| formula | symmetry | case | theory | remark | result |
|---|---|---|---|---|---|
| ordered Mg0.5Zn0.5S0.875Se0.125 | P3m1 | - | TASK | - | calculated VBM–CBM gap 3.74 eV |
| V2FeIr9 | P4/mmm | - | DFT-PBEsol | not the ground state | E_form -0.34 eV atom⁻¹ |
| LaCu2AsP | Cmmm | - | PET-OMat-S (machine-learned potential) | - | E_form -0.69 eV atom⁻¹ |
| Sr2BiAsO2Te3 | Cm | same cell size and shape as Sr2BiSbO2Te3 | DFT-HSE06 | - | average nearest-neighbor distance ⟨dNN⟩ 2.425 Å; As-site bond distance averaged over the first neighbor shell 1.760 Å |
| TaIr5 | C2/m | - | DFT-PBEsol | without LO-TO splitting | highest optical phonon frequency at Γ 179 cm-1 |
| Sr6IrO | P-31m | - | DFT (LDA) | - | DOS near EF (about ±0.2 eV) 0.664 states/eV per atom |
| Ca2ScAgS4 | P2/m | under uniaxial strain of -1.2% in the [100] direction | GLLB-SC | doubtful | conduction-band effective mass 0.65 mₑ |
| CoAu3Sn4 | P-3m1 | - | DFT-PBEsol | - | DOS near EF (about ±0.2 eV) 0.429 states/eV per atom; G_VRH 32.96 GPa; Hill Young's modulus EH 89.43 GPa; second-order elastic constant C11 134.7 GPa; second-order elastic constant C12 91.10 GPa; second-order elastic constant C13 79.40 GPa |